First-principles data

At the rev-vdW-DF2//r2SCAN+rVV10 level, the reaction Ru* + Hacac(g) → Ru(acac)(g) + 0.5 H2(g) at the added Ru atom (originally bonded to 3 Ru) on Ru(0001) with an adatom (1.57 nm² cell) (remark: not checked against measurements; another spin state is close in energy; its electronic state is in doubt) shows an energy change of the overall reaction per etched atom of 3.51 eV.
According to HSE06 on r2SCAN geometries, a Ga atom (neighbours O at 1.84, 1.85, 1.99 and 2.10 Å; nearest metal In at 2.98 Å; 2.04 Å from the defect) with the most spin in its sphere at an O vacancy (charge +1; the missing O was bonded to 2 In and 1 Ga; nearest metals Ga at 2.0 Å, In at 2.3 Å, In at 2.6 Å, Zn at 2.8 Å and In at 3.1 Å) in a-InGaZnO4 (cooling rate 270 K/ps) (remark: not checked against measurements; a learned potential made the glass; this method's Ga and In couplings were 30 to 70% too small in two measured radicals; the isotropic part lacks core polarization; this form is never the stable one in HSE06) has an A_iso(⁶⁹Ga) of 872 MHz, a ⁶⁹Ga principal hyperfine coupling (smallest in magnitude) of 844 MHz, a ⁶⁹Ga hyperfine coupling A_yy (intermediate-magnitude principal value) of 844 MHz and a largest-magnitude ⁶⁹Ga A-tensor principal component of 928 MHz.
According to transition-state theory on r2SCAN+rVV10, the reaction N-H* + MoO2Cl2 → N-MoO2Cl* + HCl at a full inhibitor layer of CF3COOH (bound by CF3COOH + NH2* → C2O2F3* + NH3; 3.4 per nm²), less one molecule per cell, on a-Si3N4 surface bearing 4.3 NH2 groups and 4.3 NH groups per nm² (at a gas pressure of 10 Pa, in a 1.16 nm² simulation cell) (remark: not checked against measurements; its edge-sharing tetrahedra may be unusually reactive; one patch of a glass that a learned potential made; the slab has a lower form; with estimated vibrations) has an Arrhenius activation energy E_a with the adsorbed state as initial state, T = 400 °C of 1.14 eV, a log10(A / s⁻¹) for the reaction from the adsorbed state at 400 °C of 13.2, a log10 of the forward rate constant from the adsorbed state (s⁻¹) at 400 °C of 4.7, a log10(k_rev/s⁻¹) at 400 °C of 12.9 and a log10 γ (γ = reaction probability per collision) at 400 °C of -5.9.
According to DFT-HSE06, interstitial O in amorphous In-Ga-Zn oxide (In:Ga:Zn = 2:1:2) (at a site where it rests at charge 0 as a peroxide ion, with O bonded to Zn at 2.10 Å, In at 2.20 Å, In at 2.21 Å, and O bonded to In at 2.28 Å, In at 2.41 Å, In at 2.51 Å, Fermi level at the conduction band minimum, against ½O2) (remark: a learned potential made the glass; not checked against measurements, and a related check on crystals missed; one site in one model) has a formation energy of the defect in the 0 charge state of 0.95 eV and a formation energy of the defect in the -2 charge state of -0.83 eV.
At the DFT-r2SCAN level, an O atom (bonded to 2 Ga and 1 Zn; 3.03 Å from the defect) at interstitial H (charge -1; as H on metal; nearest metals Zn at 1.7 Å, Zn at 1.8 Å, Zn at 1.9 Å, Ga at 3.1 Å and Ga at 3.5 Å) in amorphous Ga-Zn mixed oxide with a molar Ga-to-Zn ratio of 2:1 (remark: such values missed their lab check; a learned potential made the glass; usually not the lowest form at this charge; includes a lasting rearrangement of the glass) shows a NQCC C_Q for ¹⁷O of 6.12 MHz and an electric-field-gradient (EFG) asymmetry η of 0.41.
According to DD-PBE0 on r2SCAN geometries, interstitial Ca in amorphous Si3N4 (E_F at midgap) (remark: not checked against measurements; a learned potential made the glass; no lower charge was tried; the guest binds to a flaw of the glass in some cells) has a lowest-energy charge state of 0.00 e.
According to optB88-vdW//rev-vdW-DF2, the deposition of solid Rh from RhH(PF3)4 vapor and 1/8 equiv of (CH3)3CNH2 gas with release of 4 PF3, 1/2 CH4 and 1/8 NH3 as gases (remark: this method missed its lab check, putting depositions too far uphill) has a reaction energy without zero-point or thermal corrections of 1.52 eV, a reaction free energy at 200 °C with each gas at 1 bar of -1.28 eV, a reaction free energy at 300 °C with each gas at 1 bar of -1.81 eV and a reaction free energy at 400 °C with each gas at 1 bar of -2.34 eV.
At the ωB97M-V//ωB97X-D3(BJ) level, the gas-phase dissociative electron attachment e⁻ + GeH2Cl → GeHCl⁻ + H (remark: not checked against measurements) shows a 0 K thermochemical threshold energy of 0.60 eV.
At the r2SCAN+rVV10 level, one triplet O2 molecule in SiO2 (amorphous, Si:OH = 6:1, model formula Si36O75H6) (remark: not checked against measurements; the glass is a bond-switching model; the search can miss sites where the gas takes an electron or reacts) shows a binding energy at the deepest site in the host (free gas as zero, negative if bound, median across 5 cells) of -0.32 eV and a median of the minimum-energy-site solution energies of 5 cells (ZPVE included, free gas as reference, negative means bound) of -0.29 eV.
According to HSE06 + one-dimensional multiphonon theory, a Fe_i center in quartz (silicon dioxide) (P3221, no. 154) (overall spin moment 3 μB when the defect charge is -1, 2 μB when it is -2, metastable arrangement when it is -1) (remark: a real capture probably passes through an excited state; the repulsion is overstated; such values missed their lab check badly, and real capture can be far faster) has an electron capture cross-section σ_n at 300 K via direct multiphonon emission, defect charge q = -1 before capture of 3e-19 cm², an electron capture cross-section σ_n at 150 K via direct multiphonon emission, defect charge q = -1 before capture of 1.5e-20 cm², an electron capture cross-section σ_n at 450 K via direct multiphonon emission, defect charge q = -1 before capture of 1.1e-18 cm², an electron capture coefficient C_n at 300 K by direct multiphonon capture, initial charge state -1 of 5e-12 cm³/s and a thermal activation energy of σ_n near 300 K, electron capture at q = -1 of 0.09 eV.
At the transition-state theory on HSE06-D3(BJ)//r2SCAN+rVV10 level, the reaction SiH4(g) + Cl* → H* + SiH3Cl(g) (exchange with a surface group; the two bonds swap partners) at a surface Si atom on Cl-covered Si0.5Ge0.5(001)-(2×1) under −2.0% epitaxial strain, commensurate with Si (lateral cell area of 2.36 nm²) (remark: not checked against measurements; one random arrangement of the alloy) shows a log10 of the reaction rate per free site in s⁻¹ from the gas at 1 Torr and 400 °C of -7.2, a log10 of the reaction rate per free site in s⁻¹ from the gas at 1 Torr and 600 °C of -4.8, a log10 of the reaction rate per free site in s⁻¹ from the gas at 1 Torr and 800 °C of -3.3 and a log10 of the reaction rate per free site in s⁻¹ from the gas at 1 Torr and 1000 °C of -2.2.
At the transition-state theory on rev-vdW-DF2//r2SCAN+rVV10 level, the reaction Hf(NMe2)4 → HfC8H24N4(H)* (in which the surface's O-H bond parts, with what it took from the surface in brackets; Hf(NMe2)4 = tetrakis(dimethylamido)hafnium) at a full inhibitor layer of CF3COOH (bound by CF3COOH + OH* → C2O2F3* + H2O; 4.2 per nm²), less one molecule per cell, on non-crystalline HfO2 with 6.7 surface OH groups per square nanometer (at a gas pressure of 10 Pa, in a 1.19 nm² simulation cell) (remark: not checked against measurements; from a constrained structure, not a true saddle; one patch of a glass that a learned potential made; with estimated vibrations) shows a log10 of the forward rate constant from the adsorbed state (s⁻¹) at 250 °C of 8.3.
According to PBE0-D3(BJ), gaseous Ta(NEt)(NEt2)3 has a permanent electric dipole moment of 1.48 D, a highest occupied molecular orbital (HOMO) energy of -5.64 eV, a calculated ΔE_HOMO-LUMO of 5.39 eV, an E_ZPE of 1277.8 kJ mol⁻¹, a S⦵(298 K) of 752 J/(mol K) and a strongest IR band position (harmonic) of 3120 cm-1.
According to ωB97M-V//PBE0-D3(BJ), the gas-phase reaction GeBr4 + NH3 → GeBr3(NH2) + HBr (remark: not checked against measurements; the barrier from the reactants' complex may be much higher) has a single-step enthalpy of the transition state relative to separated reactants at 298 K of 65.8 kJ mol⁻¹, a single-step Gibbs energy of the transition state relative to separated reactants at 298 K and 1 bar of 108 kJ mol⁻¹, a single-step Gibbs energy of the transition state relative to separated reactants at 500 K and 1 bar of 138 kJ mol⁻¹ and a single-step Gibbs energy of the transition state relative to separated reactants at 700 K and 1 bar of 168 kJ mol⁻¹.
According to r2SCAN+rVV10, the reaction SiH2CH3* → SiH* + CH4(g) (elimination from an adsorbed fragment; the group's CH3 leaves with one of its own H atoms) at two bonded surface atoms (Si-SiH2CH3 and Si-H) on otherwise H-terminated Si(110) (lateral cell area of 1.25 nm²) has a transition-state interatomic distance of the C–H bond made in the reaction of 1.51 Å, a TS bond length of the Si–C bond that is cleaved of 2.28 Å, a TS bond length of the Si–H bond that is cleaved of 1.52 Å and a lower bound on the imaginary frequency of the transition state of 1175 cm-1.
According to r2SCAN+rVV10, the reaction ZnEt2 → ZnEt* + Et* (dissociative adsorption) on clean copper (111) surface (lateral cell area of 0.88 nm²) has a zero-point vibrational energy (ZPVE) correction to the adsorption energy of the reactant before it reacts of -0.04 eV and a ΔZPE of reaction (separated reactants → product) of -0.03 eV.
According to r2SCAN+rVV10, the reaction C2H3O2* + H2 → AcOH + H* at a full inhibitor layer of acetic acid (bound by AcOH + OH* → C2H3O2* + H2O; 5.6 per nm²) on native copper oxide modeled as Cu2O(100) with 5.6 bridging OH nm⁻² (slab cell with a surface area of 1.43 nm²) (remark: this method missed its lab check on layers' densities and losses; the reference surface relaxed to a lower form) has a ΔE_rxn (separated reactants → separated products) of 0.54 eV.
At the transition-state theory on HSE06-D3(BJ)//r2SCAN+rVV10 level, the reaction O-H* + HfCl4 → O-HfCl3* + HCl at a full inhibitor layer of butanal (bound by butanal + H* → C4H9O*; 3.0 per nm²) on hydroxylated m-ZrO2(-111) surface (4.5 bridging OH/nm²) (at a gas pressure of 10 Pa, in a 1.33 nm² simulation cell) (remark: not checked against measurements; a lower path may exist; from a constrained structure, not a true saddle; the top may be a constrained point on the way into the layer; with estimated vibrations) shows a log10 of the forward rate constant from the adsorbed state (s⁻¹) at 250 °C of -1.0.
According to r2SCAN on r2SCAN+rVV10 geometries, the reaction Si-N + CH3OH → Si-OCH3 + H-N of one molecule with one Si-N bond in amorphous SiN:H network in which H makes up 20% of the atoms (Si44N62H26 cell) (lowest value found among bonds of this type) (remark: the same calculation in r2SCAN+rVV10 missed its lab check on reaction energies; the glass is a bond-switching model; includes a lasting rearrangement of the glass) has a net reaction energy E_rxn (reference: molecule in vacuum and empty glass matrix, negative values favorable) of -0.87 eV.
At the PBE0-D3(BJ) level, the gas-phase reaction SiH2Me2 + NH3 → SiH2Me(NH2) + CH4 shows a size of the imaginary frequency along the reaction coordinate at the transition state of 1085 cm-1, a N-H distance of the breaking bond at the TS of 1.153 Å, a Si-C distance of the breaking bond at the TS of 2.384 Å, a TS C-H bond distance (bond being made) of 1.577 Å and a TS Si-N bond distance (bond being made) of 1.882 Å.
According to PBEsol on HSE06 geometries, a Va_Ge center in diamond-cubic germanium (at the measured lattice, charge -3, spin 1/2, about C1 symmetry, nucleus: Ge with 4 Ge at 2.46 to 2.51 Å, 5.68 Å from the atom with the most spin) (remark: probably depends on the cell's size; sensitive to the k-mesh) has a Voronoi atomic spin population ρ of 0.016 electrons.
According to rev-vdW-DF2, dissociation of adsorbed SiHI3 into adsorbed SiI3 and an adsorbed H atom on Ni-terminated δ-Ni2Si(100) (axes b < a < c) (remark: it probably has a faster way to split) has a length of the breaking Si-H bond in the transition state of 2.07 Å, a magnitude of the TS imaginary frequency with the slab atoms held fixed of 177 cm-1, a q_ads(TS), net Bader charge of -0.04 e and an E_ZPE(TS) − E_ZPE(IS) of -0.03 eV.
According to RPBE//rev-vdW-DF2, CH3C(CH)CH3_ads on tungsten (110) (remark: the same calculation in rev-vdW-DF2 missed its lab check) has a formation energy referenced to gas-phase CH4 and H2 of 3.33 eV.
At the HISS level, V_O + H near the interface of a-Al2O3 on a-InGa3Zn2O8 (2.6 Å into the a-InGa3Zn2O8 from interface 1) (remark: one site in one model; shallow levels aren't counted; the passivant doesn't stay bonded at the defect; includes a wider rearrangement of the stack) shows an energetically favored charge state with the Fermi level at the top of the valence band of amorphous InGa3Zn2O8 of 3 e and a stable defect charge for the Fermi level at the bottom of the conduction band of amorphous InGa3Zn2O8 of 1 e.